{"compound": "AgInTe2", "space_group": "R3m", "experimental value": "AgInTe2 (chalcopyrite, I-42d): band gap = 0.96 eV", "method": "AM05", "calculated VBM–CBM gap [eV]": 0.00}
{"compound": "ordered Ta0.5Nb0.5N", "space_group": "C2/m", "method": "PBE", "volume per atom [Å³ per atom]": 10.9}
{"compound": "ScGaO3", "space_group": "R32", "method": "SevenNet-l3i5 (machine-learned potential)", "lowest optical phonon frequency at Γ (imaginary shown as negative) [cm⁻¹]": 155.7}
{"compound": "SnCdO2", "system": "sheet", "method": "revPBE+D3(BJ)", "calculated VBM–CBM gap [eV]": 1.60}
{"compound": "CdHgSe2", "space_group": "C2", "method": "PET-MAD-S 1.6 (machine-learned potential)", "volume per atom [Å³ per atom]": 26.0}
{"compound": "AlGa2P3", "space_group": "I-4m2", "system": "(001) in-plane biaxial strain of +3%", "method": "mBJ", "calculated direct gap Eg,dir [eV]": 2.115}
{"compound": "MnN2O6", "space_group": "Pa-3", "system": "+2% uniaxial deformation along [111], cell otherwise fixed", "method": "PBEsol", "nearest-neighbor distance averaged over all atoms [Å]": 1.362, "shortest center-to-vertex distance in the N coordination polyhedron [Å]": 1.260, "longest center-to-vertex distance in the N coordination polyhedron [Å]": 1.260}
{"compound": "ordered Cd0.5Hg0.5Te", "space_group": "P3m1", "system": "+2.4% uniaxial deformation along [1-100]", "method": "PET-OMAD-S (machine-learned potential)", "volume per atom [Å³ per atom]": 34.7}
{"compound": "Si3C", "space_group": "R3m", "method": "MACE-MPA-0 (machine-learned potential)", "volume per atom [Å³ per atom]": 14.7}
{"compound": "ordered Hf0.25Zr0.75O2", "space_group": "Amm2", "system": "(010) in-plane biaxial strain of +0.5%", "method": "r²SCAN", "conduction-band effective mass [mₑ]": 0.89}
{"compound": "SrFe2TiO6", "space_group": "R32", "method": "BLYP", "remark": "not the ground state", "calculated VBM–CBM gap [eV]": 0.00}
{"compound": "Ru3NiCuAl3", "space_group": "Amm2", "system": "(001) in-plane biaxial strain of +0.5%", "method": "PBEsol", "volume per atom [Å³ per atom]": 12.8}
{"compound": "SiSn", "space_group": "I-4m2", "method": "LDA", "calculated VBM–CBM gap [eV]": 0.00}
{"compound": "ZrSnHf2Si2O12", "space_group": "C2", "method": "PET-OMAD-S (machine-learned potential)", "volume per atom [Å³ per atom]": 20.2}
{"compound": "Sr2Fe2O5", "space_group": "P4/mmm", "system": "FM state", "method": "PBEsol", "total magnetic moment per atom [μ_B/atom]": 0.79}
{"compound": "GeSc2Se2Te2", "space_group": "Imm2", "system": "+0.5% uniaxial strain along [010]", "method": "PBEsol", "volume per atom [Å³ per atom]": 25.4}
{"compound": "Y2Ag2Mn3O10", "space_group": "I4/mmm", "method": "PBE+U", "E_f [eV/atom]": -2.07}
{"compound": "MnNiCl2I2", "space_group": "Cm", "system": "+2.4% uniaxial strain along [001], other dimensions held", "method": "LDA", "maximum local spin moment [μB]": 4.377, "strain energy Es [meV atom⁻¹]": 3.106, "uniaxial stress (tension positive) [GPa]": 1.804}
{"compound": "PtCdSeTe", "space_group": "P4/mmm", "method": "PBEsol", "volume per atom [Å³ per atom]": 21.6}
{"compound": "manganese(II) chloride (MnCl2)", "space_group": "C2/m", "system": "(001) in-plane biaxial strain of -1.2%", "method": "rVV10", "maximum local spin moment [μB]": 4.327, "strain energy Es [meV atom⁻¹]": 1.544, "average in-plane normal stress (+ tensile, − compressive) [GPa]": -0.923}
{"compound": "ZrGe2SiO8", "space_group": "Pmmm", "method": "SevenNet-l3i5 (machine-learned potential)", "E_f [eV/atom]": -2.12}
{"compound": "In2GaSb2As", "space_group": "Imm2", "method": "PBEsol", "lowest optical phonon frequency at Γ (imaginary shown as negative) [cm⁻¹]": 37.44}
{"compound": "ordered PbS0.5Se0.5", "space_group": "P4/mmm", "system": "+2% uniaxial deformation along [001]", "method": "PBEsol", "average Poisson strain [%]": -0.182}
{"compound": "Ti2HfCN2", "space_group": "P3m1", "system": "(0001) in-plane biaxial strain of -1%", "method": "PBE", "volume per atom [Å³ per atom]": 10.5}